DFT results

## WHfS₂Te₂ (space group P6̄m2), -3% biaxial strain in the (0001) plane
rev-vdW-DF2 results
calculated band gap: 0.00 eV

## MgAl (space group R-3m)
PW91 results
remark: doubtful
mean Fermi velocity: 11.99 10⁵ m/s

## PdAu₄Cu₃Sn₄ (space group C2/m)
r2SCAN+D3(BJ)-ATM results
density of states within about 0.4 eV of the Fermi level: 0.311 states/eV per atom

## IrRhNiAl3 (space group P3m1)
DFT (PBEsol) results
resistivity times mean free path, ρλ (along c): 12.32 10⁻¹⁶ Ω m²

## Si₅C₃ (space group R3m), at 2 GPa
PBE+D3(BJ) results
lattice constant a: 2.705 Å
lattice constant c: 42.12 Å
density: 3.292 g/cm³
mean distance to the nearest neighbour: 1.874 Å
shortest distance from Si to its first shell of neighbours: 1.760 Å
longest distance from Si to its first shell of neighbours: 2.764 Å

## CdHg₂S₃ (space group Imm2)
MACE-MPA-0 (machine-learned potential) results
lowest optical phonon at the zone centre (negative if imaginary): 27.21 cm⁻¹

## wurtzite gallium(III) arsenide (space group P6₃mc)
RPBE+D3 results
lowest optical phonon at the zone centre (negative if imaginary): 52.75 cm⁻¹

## ordered CuIn₀.₅Ga₀.₅O₂ (space group P3̄m1), +1.2% biaxial strain in the (0001) plane
MACE-MPA-0+D3(BJ) (machine-learned potential) results
volume: 12.9 Å³/atom